Simulation summary

When V4Zn5 (I4/mmm) is calculated with rVV10, the density of states within about 0.2 eV of the Fermi level is 0.685 states/eV per atom.
We ran LDA on gamma-MoC (P-6m2) and found that its density of states within about 0.2 eV of the Fermi level is 0.209 states/eV per atom and its mean Fermi velocity is 5.757 10⁵ m/s.